Computed values

Within DFT (PBEsol), Na2CuCl3 [I4/mmm] (remark: without LO-TO splitting) is found to have a highest optical phonon frequency at Γ of 268 1/cm.